Computed values

[LDA] AuCuIn2Sb4 in P3m1 (remark: doubtful): density of states N(E) averaged over approximately EF ± 0.2 eV = 0.449 states/eV per atom
[PBEsol] In3B2As2Sb3 in R3m, No. 160: density of states N(E) averaged over approximately EF ± 0.2 eV = 0.272 states/eV per atom
[PBEsol] NbWTe4, atomically thin sheet: density of states N(E) averaged over approximately EF ± 0.2 eV = 0.717 states/eV per atom
[vdW-DF-cx] KOsOBr4 in C2/m, No. 12: density of states N(E) averaged over approximately EF ± 0.2 eV = 0.905 states/eV per atom
[PBEsol+SOC] ordered Hf0.5Zr0.5IrCoCd in P-4m2, No. 115: density of states N(E) averaged over approximately EF ± 0.2 eV = 0.387 states/eV per atom
[HSE06] Ti4GaSn in P-6m2, No. 187, +1% (0001) biaxial strain: density of states N(E) averaged over approximately EF ± 0.2 eV = 0.543 states/eV per atom
[r2SCAN+rVV10] TaS in P6_3/mmc, No. 194: density of states N(E) averaged over approximately EF ± 0.2 eV = 0.579 states/eV per atom, mean carrier speed at the Fermi energy = 6.509 10⁵ m/s
[PBEsol] Cu2ZnSi2 in C2/m, No. 12, +2% (001) biaxial strain: density of states N(E) averaged over approximately EF ± 0.2 eV = 0.309 states/eV per atom, mean biaxial stress (tension positive) = 2.790 GPa
[PBEsol] CrCd3 in Pm-3m, No. 221 (remark: not the ground state): density of states N(E) averaged over approximately EF ± 0.2 eV = 0.566 states/eV per atom, mean carrier speed at the Fermi energy = 6.862 10⁵ m/s, spin polarization P close to the Fermi level = -6.92 %, Voigt–Reuss–Hill shear modulus = 27.28 GPa, Young's modulus (Voigt–Reuss–Hill average) = 73.03 GPa, elastic constant C11 = 93.45 GPa
[r2SCAN] Rh2SiAs in Pmc21: density of states N(E) averaged over approximately EF ± 0.2 eV = 0.164 states/eV per atom
[PBEsol] Ba3SiO in Pm-3m, No. 221, with the lattice vectors of Sr3SiO: density of states N(E) averaged over approximately EF ± 0.2 eV = 0.274 states/eV per atom
[HSE06] FeCo3Pt in P2_1/m, No. 11, -0.75% (001) biaxial strain: density of states N(E) averaged over approximately EF ± 0.2 eV = 0.293 states/eV per atom, spin polarization P close to the Fermi level = -39.39 %, largest on-site spin moment = 3.363 Bohr magnetons
[mBEEF] TiNbCo5Pt in Pmm2, No. 25: density of states N(E) averaged over approximately EF ± 0.2 eV = 0.610 states/eV per atom
[r2SCAN] Ti2Co2Ag in P4/mbm, No. 127: density of states N(E) averaged over approximately EF ± 0.2 eV = 0.605 states/eV per atom, Voigt–Reuss–Hill shear modulus = 73.10 GPa, Young's modulus (Voigt–Reuss–Hill average) = 191.3 GPa, elastic constant C11 = 257.0 GPa, elastic constant C12 = 142.0 GPa, elastic constant C13 = 97.39 GPa
[PBEsol] TiNiZn5 in P4/mmm, No. 123: density of states N(E) averaged over approximately EF ± 0.2 eV = 0.464 states/eV per atom
[optB88-vdW] Ti2VSe6 in C2/m, No. 12: density of states N(E) averaged over approximately EF ± 0.2 eV = 0.536 states/eV per atom, spin polarization P close to the Fermi level = 56.62 %, largest on-site spin moment = 1.101 Bohr magnetons
[r2SCAN] Nb2MoAs6 in C222, No. 21: density of states N(E) averaged over approximately EF ± 0.2 eV = 0.446 states/eV per atom
[LDA] SnPbAs2 in R3m: density of states N(E) averaged over approximately EF ± 0.2 eV = 0.479 states/eV per atom, mean carrier speed at the Fermi energy = 7.621 10⁵ m/s
[r2SCAN] Ag7Zn3 in C2/m, -3% biaxial strain in the (001) plane, other dimensions held: density of states N(E) averaged over approximately EF ± 0.2 eV = 0.226 states/eV per atom, E_strain = 23.36 meV/atom, mean biaxial stress (tension positive) = -8.411 GPa
[AM05] Ru5Pt3 in C2/m: density of states N(E) averaged over approximately EF ± 0.2 eV = 1.136 states/eV per atom
[PBEsol] LaAuCdAs2 in P3m1, No. 156: density of states N(E) averaged over approximately EF ± 0.2 eV = 0.030 states/eV per atom, elastic constant C11 = 134.5 GPa, elastic constant C12 = 45.15 GPa, elastic constant C13 = 29.06 GPa, elastic constant C33 = 84.36 GPa, elastic constant C44 = -11.68 GPa
[HSE12s+SOC] Rh5Al3 in Cmmm, No. 65: density of states N(E) averaged over approximately EF ± 0.2 eV = 0.330 states/eV per atom
[N12] MgPb3SnSe5 in R3m, No. 160, with the lattice vectors of MgPb3SnS5: density of states N(E) averaged over approximately EF ± 0.2 eV = 0.028 states/eV per atom
[r2SCAN] TiCo5 in F-43m, No. 216, +2.25% biaxial strain in (001), no Poisson relaxation (remark: doubtful): density of states N(E) averaged over approximately EF ± 0.2 eV = 1.103 states/eV per atom, spin polarization P close to the Fermi level = -54.32 %, largest on-site spin moment = 1.954 Bohr magnetons, orbital magnetic moment of the most magnetic element = 0.076 Bohr magnetons, E_strain = 13.44 meV/atom, mean biaxial stress (tension positive) = 7.521 GPa
[PBEsol] NbNi3 in P63/mmc: density of states N(E) averaged over approximately EF ± 0.2 eV = 0.555 states/eV per atom, ΔE relative to I4/mmm = 7.69 meV/atom
[SG4] V2TiZr2N5 in R3m, -0.75% uniaxial strain along [0001]: density of states N(E) averaged over approximately EF ± 0.2 eV = 0.504 states/eV per atom, E_strain = 0.566 meV/atom, uniaxial stress (tension positive) = -2.263 GPa
[HSE06] IrPt3Cu2Al3 in Pmm2: density of states N(E) averaged over approximately EF ± 0.2 eV = 0.284 states/eV per atom
[r2SCAN] V2CoGa in Immm, +1.12% shear strain between [001] and [010]: density of states N(E) averaged over approximately EF ± 0.2 eV = 0.914 states/eV per atom, mean carrier speed at the Fermi energy = 2.556 10⁵ m/s, E_strain = 0.465 meV/atom, stress in shear = 1.062 GPa
[PBEsol] Pt3PdGe4 in Pm, No. 6: density of states N(E) averaged over approximately EF ± 0.2 eV = 0.257 states/eV per atom, Voigt–Reuss–Hill shear modulus = 61.83 GPa, Young's modulus (Voigt–Reuss–Hill average) = 164.4 GPa, Hill-averaged Poisson ratio = 0.330, polycrystalline P-wave velocity = 4.381 km/s, aggregate shear-wave velocity VS = 2.210 km/s
[vdW-DF2] MnFe3Al2 in Cmmm, No. 65, pressurized to 2 GPa: density of states N(E) averaged over approximately EF ± 0.2 eV = 0.980 states/eV per atom, spin polarization P close to the Fermi level = 39.68 %, largest on-site spin moment = 1.466 Bohr magnetons
[LAK] alpha′-Ag3In, under uniaxial strain of +1.2% in the [111] direction: density of states N(E) averaged over approximately EF ± 0.2 eV = 0.284 states/eV per atom, mean carrier speed at the Fermi energy = 13.05 10⁵ m/s
[HISS] Ti5Ru3 in P4/mmm, No. 123: density of states N(E) averaged over approximately EF ± 0.2 eV = 0.490 states/eV per atom, Voigt–Reuss–Hill shear modulus = 118.0 GPa, Young's modulus (Voigt–Reuss–Hill average) = 297.8 GPa, elastic constant C11 = 438.3 GPa, elastic constant C12 = 87.09 GPa, elastic constant C13 = 115.4 GPa